* Hf3Zr3CoSb2 (No. 189): PBEsol+DMFT largest screened d-shell local moment in the paramagnetic phase 0.128 μ_B, largest instantaneous d-shell magnetic moment 1.444 μ_B
* IrRh8 (No. 139), O_i (q = 0), 27-site supercell: HSE average DOS within approximately ±0.4 eV of the Fermi level 0.879 states/eV per atom
* MnFeCo2Ni4 (No. 99): OFR2 average DOS within approximately ±0.4 eV of the Fermi level 0.941 states/eV per atom, electron spin polarization in an energy window around EF -28.69 %, maximum atom-resolved spin moment 3.331 μ_B
* Zr3Ag (No. 223), Cd_Ag, 1 of 8 replaced: HSE ΔE_sub -0.3 eV
* wolframite-type indium orthovanadate, P_O (2-fold site), with 3.12% phosphorus: PBEsol+DMFT largest screened d-shell local moment in the paramagnetic phase 0.946 μ_B, largest instantaneous d-shell magnetic moment 1.656 μ_B
* CaZn2Al2(1 0 0) slab (No. 139), d_slab = 6.1 Å: r²SCAN surface energy γ 1.2 J/m^2
* Zr3TaSi2 (No. 42), V_Ta (q = 0), 36-site supercell: LDA average DOS within approximately ±0.4 eV of the Fermi level 0.590 states/eV per atom
* MgInGaO4 (No. 74), Si_In, 1 of 4 replaced: GGA-PBEsol ΔE_sub -1.7 eV
* HgZn2S2Te (No. 156), S_Hg (q = 0), 24-site supercell: HISS (remark: doubtful: the moment doesn't fit the electron count, so bands are partly filled on this k-mesh) computed width of the largest electronic gap close to EF 0.798 eV, computed HOMO-LUMO gap 0.000 eV, net spin magnetization integrated over the cell 1 μ_B, maximum atom-resolved spin moment 0.245 μ_B
* Cd4S3Se (P-4m2), Bi substituting for Cd (next to 2 S and 2 Se), 1 in 16: PET-OMat-S+D3(BJ) (machine-learned potential) ΔE_sub 1.6 eV
* W4MoO12 (No. 139), substitutional vanadium on the W site, 1 of 8 replaced: vdW-DF2 (remark: doubtful) net spin magnetization integrated over the cell 4.555 μ_B
* diniobium pentoxide (No. 12): HLE17 (remark: doubtful: a label or description may not fit the structure that was computed) harmonic mean of the directional hole effective masses 1.366 m0